Simulation summary

crystal	space group	functional	result
Pm2TbIn3Se6	C2/m	r2SCAN+rVV10	electron effective mass along the a axis 0.45 m_0; electron effective mass along [010] 0.48 m_0; effective electron mass along c* 5.1 m_0
LaCeAg2O2Se2	P4mm	r²SCAN	ab-plane effective electron mass 0.30 m_0; electron effective mass along c 0.37 m_0
alpha-KAl(NH2)4	-	r²SCAN	electron effective mass along [010] 0.48 m_0; electron effective mass along the a axis 0.51 m_0; electron effective mass along c 0.51 m_0
AcSbOS2	P4/nmm	r2SCAN+rVV10	ab-plane effective electron mass 0.12 m_0; electron effective mass along c 9.8 m_0
TiTaV2O6	P1	r2SCAN+U	conduction-band effective mass at 11° from [10−1] 2.2 m_0; conduction-band effective mass at 10° from [1−10] 4.6 m_0; conduction-band effective mass at 3° from [011] 10 m_0
TlGeIO6	P312	r²SCAN	ab-plane effective electron mass 0.51 m_0; electron effective mass along c 0.42 m_0
Rb3KAs2O5	Cm	r²SCAN	me* along [101] 0.90 m_0; electron effective mass along [010] 3.8 m_0; conduction-band effective mass at 16° from [10−1] 3.9 m_0
Ag2FeCrO4	P-3m1	r2SCAN+U	ab-plane effective electron mass 2.5 m_0; electron effective mass along c 0.38 m_0
MgZrWO6	P42nm	r²SCAN	ab-plane effective electron mass 4.2 m_0; electron effective mass along c 1.1 m_0
C15H17N3O	P-1	r2SCAN+rVV10	conduction-band effective mass at 3° to the b direction 1.8 m_0; conduction-band effective mass at 31° from [10−1] 21 m_0; conduction-band effective mass at 14° from [1−11] 42 m_0
Sr3Zn2O4Cl2	I4/mmm	r²SCAN	ab-plane effective electron mass 0.37 m_0; electron effective mass along c 3.2 m_0
Mg2TaPt3Sb3	Cc	r²SCAN	conduction-band effective mass at 14° from [10−1] 0.21 m_0; electron effective mass along [010] 0.30 m_0; conduction-band effective mass at 14° from [101] 0.34 m_0
K2ThBr4Cl2	C2/m	r2SCAN+rVV10	electron effective mass along [010] 47 m_0
C14H11ClN2O4S	P21	r2SCAN+rVV10	electron effective mass along the a axis 1.8 m_0; electron effective mass along [010] 2.2 m_0
AgBr3	R-3m	r2SCAN+rVV10	ab-plane effective electron mass 0.74 m_0; electron effective mass along c 0.13 m_0
Cs2NpBr5Cl	I4mm	r2SCAN+rVV10	ab-plane effective electron mass 15 m_0; electron effective mass along c 8.5 m_0
Cu3O2(SO4)	P21	r²SCAN	electron effective mass along [010] 1.1 m_0
Ba4TiN4	P-1	r²SCAN	effective mass of electrons at an angle of 28° to the normal of the (100) plane 0.55 m_0; conduction-band effective mass at 11° to the b direction 0.85 m_0; conduction-band effective mass at 7° from [1−11] 3.5 m_0
magnesium dititanate	Cmc21	r²SCAN	electron effective mass along the a axis 1.0 m_0; electron effective mass along c 3.1 m_0
C12H12GdNaO12	C2221	r2SCAN+rVV10	electron effective mass along c 1.8 m_0; electron effective mass along the a axis 3.3 m_0
ZnIn2Po4	I-4	r2SCAN+rVV10	ab-plane effective electron mass 0.039 m_0; electron effective mass along c 0.067 m_0
KCu7S4	P1	r²SCAN	electron effective mass at 21° from the normal to the ab plane 0.28 m_0; conduction-band effective mass at 21° from [1−10] 0.41 m_0; electron effective mass me* at 19° from a 0.60 m_0
Np2O2Se	P-3m1	r²SCAN	ab-plane effective electron mass 1.2 m_0; electron effective mass along c 3.4 m_0
Cs2HgF6	P63mc	r²SCAN	ab-plane effective electron mass 13 m_0
K4Mg2PbSn	Amm2	r²SCAN	electron effective mass along the a axis 0.13 m_0; electron effective mass along [010] 0.24 m_0; electron effective mass along c 0.70 m_0
CuScCl4	C2/c	r2SCAN+rVV10	electron effective mass me* at 17° from a 1.3 m_0; electron effective mass along [010] 2.5 m_0; electron effective mass at 17° from the normal to the ab plane 3.2 m_0
La3BiSe6	Cmc21	r2SCAN+rVV10	electron effective mass along [010] 0.83 m_0; electron effective mass along the a axis 0.94 m_0; electron effective mass along c 1.4 m_0
Gd5As2O10F	P1	r²SCAN	conduction-band effective mass at 13° from [1−1−1] 3.0 m_0; conduction-band effective mass at 32° from [111] 5.3 m_0; me* along [01−1] 9.0 m_0
LiGaCl3	Pnma	r²SCAN	electron effective mass along [010] 1.7 m_0; electron effective mass along c 1.8 m_0; electron effective mass along the a axis 17 m_0
La4Al2O9	P21/c	r²SCAN	electron effective mass at 3° from the normal to the ab plane 0.60 m_0; electron effective mass along [010] 0.66 m_0; electron effective mass me* at 3° from a 0.72 m_0
SrIn2UBr8	P-1	r2SCAN+U	conduction-band effective mass at 8° to the b direction 16 m_0
C11H24N2O4	P1	r2SCAN+rVV10	conduction-band effective mass at 14° from [110] 3.5 m_0; conduction-band effective mass at 25° from [1−10] 25 m_0